| compound | space group | theory | direct optical absorption onset E_onset at 1 μm⁻¹ [eV] | theoretical E_onset − Eg [eV] | direct optical absorption onset E_onset at 10 μm⁻¹ [eV] | direct-transition absorption coefficient α(589 nm) [per μm] | ideal solar cell efficiency η (thickness L = 0.5 μm, direct absorption) [%] |
|---|---|---|---|---|---|---|---|
| tetragonal ZnIn₂CrF₆ | #139 | r2SCAN+U shifted to the HSE06 gap | 3.10 | 0.50 | 4.43 | 0.00 | 2.7 |